Simulation summary

At the r2SCAN+rVV10 level, an antiparallel bilayer of SnS2 with its upper layer shifted 5/12 of the cell's long diagonal from AbC CbA stacking (at +2% biaxial strain, sites lettered from the bottom, anions in capitals, AbC AcB is at 1/3) (remark: not checked against measurements) shows an energy measured from that of the AbC AcB stacking sequence of 10.77 meV per unit cell, a perpendicular distance between facing atomic planes of neighbouring layers of 3.101 Å and a dipole potential step (upper vacuum relative to lower vacuum) of 7.0 mV.